First-principles data

With rev-vdW-DF2//r2SCAN+rVV10, we obtain for the etch step (*Si)3Si• + Br2(g) → (*Si)3SiBr + Br(g) (the dangling bond taking Br from Br2) on hydrogen-terminated silicon (111) with one Si-H bond per top-layer atom (cell area 1.15 nm²) (remark: not checked against measurements) a desorption energy of the gas-phase product of 0.59 eV. Calculations on the etch step (*O)SiF3 + HF(g) → *OH + SiF4(g) (HF breaking the last Si-O back bond, with a neighbouring group of the surface as the proton's relay; once the site has reacted with 1 HF) on OH-terminated a-SiO₂, 4.1 OH/nm² (initial Si site coordination: 3 F at 1.56/1.57/1.57 Å + 1 O at 1.59 Å, A_cell = 1.45 nm²) with ωB97M-V//r2SCAN+rVV10 (remark: not checked against measurements; a better way to the gas may need less; one patch of a glass that a learned potential made; one site of one small amorphous model; the surface is metastable, as it has a lower form) yield a desorption energy (E_des) of the gas-phase product of 0.34 eV.